{"compound": "lukkulaisvaaraite (Ag2Pd14Te9)", "method": "DFT (r2SCAN)", "electric field gradient Vzz at Ag [×10²¹ V/m²]": -5.06, "ηQ(Ag)": 0.00}
{"compound": "Ba3LiNbO6", "space_group": "R-3c, No. 167", "method": "DFT (r2SCAN)", "electric field gradient Vzz at O [×10²¹ V/m²]": -0.89, "ηQ(O)": 0.07, "modulus of the oxygen nuclear quadrupole coupling e²Qq/h [MHz]": 0.549, "highest-frequency O NQR line [MHz]": 0.164}